DFT results

crystal, space group, system, method, result
Co3Ga2SnGe, "C2/c, No. 15", -, HISS, total magnetic moment per atom 0.39 Bohr magnetons per atom
GaAl4PAs4, "Cm, No. 8", -, HSE06, computed band gap 2.06 eV
MgAu6Ge, "P4/mmm, No. 123", "As_Ge, 1 in 4", PBEsol, density of states within about 0.4 eV of the Fermi energy 0.338 states/eV per atom
Ga8S8TeSe3, Pmm2, -, r²SCAN, hole effective mass (harmonic mean over directions) 2.048 m_e; mixing energy relative to Ga2S2Te and Ga2S2Se in the I41md structure 1.958 meV per atom